DFT results

As2CdNa4 (#166), neutral sodium vacancy (10-fold site), relative to the pure elements, supercell of 28 atoms
functional: WC
remark: doubtful: it includes the strain energy of another functional's geometry
formation energy: 1.8 eV

CrN4Ti3 (#166), neutral titanium-on-chromium antisite, relative to the pure elements, supercell of 32 atoms
functional: r2SCAN
formation energy: -2.1 eV

HfInIr (#189), neutral iridium-on-indium antisite, relative to the pure elements, supercell of 27 atoms
functional: HSE06
remark: doubtful: it includes the strain energy of another functional's geometry
formation energy: 1.1 eV

Co8Mg3Nb (#156), neutral magnesium vacancy (next to 12 Co, 1 Mg and 3 Nb), relative to the pure elements, supercell of 36 atoms
functional: r2SCAN
formation energy: 2.1 eV

Al2PtRh (#65), neutral aluminum-on-platinum antisite, relative to the pure elements, supercell of 32 atoms
functional: MS-PBEl
remark: doubtful: it includes the strain energy of another functional's geometry
formation energy: 2.3 eV

Au3Ca2Ga4In (#115), neutral calcium self-interstitial, relative to the pure elements, supercell of 30 atoms
functional: HSE06
remark: doubtful: it includes the strain energy of another functional's geometry
formation energy: 1.7 eV

SSeZr (#156), neutral sulfur-on-selenium antisite (site 1 of 4), relative to the pure elements, supercell of 36 atoms
functional: rVV10
formation energy: -0.6 eV

La4Ni3Sb8 (Fmm2), neutral Sb vacancy (site 2 of 3), 30-atom cell, from the pure elements
functional: MACE-MPA-0 (machine-learned potential)
formation energy: 1.3 eV

ScGeSbTe4 (P1), neutral Te vacancy (next to 1 Ge, 1 Sb and 2 Sc), 28-atom cell, from the pure elements
functional: PET-MAD-S 1.6 (machine-learned potential)
formation energy: 1.5 eV

Al3As2GaP2 (#35), neutral phosphorus-on-arsenic antisite, relative to the pure elements, supercell of 32 atoms
functional: PBEsol
formation energy: -0.3 eV

Ag9AlZn2 (#123), neutral silver vacancy (site 1 of 4), relative to the pure elements, supercell of 24 atoms
functional: LDA
remark: doubtful: it includes the strain energy of another functional's geometry
formation energy: 1.0 eV

Al4PAsSb2 (R3m), neutral Sb vacancy (site 1 of 2), 32-atom cell, from the pure elements
functional: PBEsol
remark: doubtful
formation energy: 2.9 eV

FePd7 (#225), neutral palladium vacancy (next to 2 Fe and 10 Pd), supercell of 32 atoms, under iron-rich conditions
functional: r2SCAN
formation energy: 1.3 eV

Ca2La3Sn3 (#193), neutral hydrogen interstitial defect, relative to the pure elements, supercell of 32 atoms
functional: r2SCAN+rVV10
remark: doubtful: it includes the strain energy of another functional's geometry
formation energy: -1.0 eV

KYIn2Br6 (R3), neutral Y-on-In antisite (site 1 of 2), 30-atom cell, from the pure elements
functional: PBEsol
remark: doubtful: the run may have ended in a false, metastable or unconverged electronic or spin state
formation energy: -0.1 eV

Pt3Cu (C2/m), neutral N interstitial, 36-atom cell, Pt-rich
functional: HSE06
remark: doubtful: it includes the strain energy of another functional's geometry
formation energy: 2.4 eV

C6Ta3TiV2 (#156), neutral tantalum vacancy (site 3 of 3), relative to the pure elements, supercell of 48 atoms
functional: r2SCAN
formation energy: 4.0 eV

Al5SnSr5 (#187), neutral aluminum vacancy (6-fold site), relative to the pure elements, supercell of 44 atoms
functional: MACE-MPA-0 (machine-learned potential)
formation energy: 1.5 eV

BaNbNiAs2 (I-4m2), neutral Ni interstitial, 25-atom cell, from the pure elements
functional: HSE06
remark: doubtful: it includes the strain energy of another functional's geometry
formation energy: -0.3 eV

Mg2Al2Se3Te2 (P-3m1), neutral Mg-on-Al antisite, 63-atom cell, from the pure elements
functional: r2SCAN
remark: doubtful: it includes the strain energy of another functional's geometry
formation energy: 0.5 eV

ordered Sn0.125Ge0.8125Si0.0625 (#8), neutral tin self-interstitial, relative to the pure elements, supercell of 32 atoms
functional: HSE06
remark: doubtful: it includes the strain energy of another functional's geometry
formation energy: 3.8 eV

LaPd2Sc (#123), neutral lanthanum vacancy, relative to the pure elements, supercell of 32 atoms
functional: HSE06
remark: doubtful: it includes the strain energy of another functional's geometry
formation energy: 0.6 eV

Au4Ga2Mg2Sr3 (#164), neutral gold vacancy (4-fold site), relative to the pure elements, supercell of 33 atoms
functional: HSE06
remark: doubtful: it includes the strain energy of another functional's geometry
formation energy: 1.5 eV

NiO6PbTl2 (#5), neutral oxygen vacancy (site 2 of 3), relative to the pure elements, supercell of 30 atoms
functional: r2SCAN+rVV10
remark: doubtful: it includes the strain energy of another functional's geometry
formation energy: 1.7 eV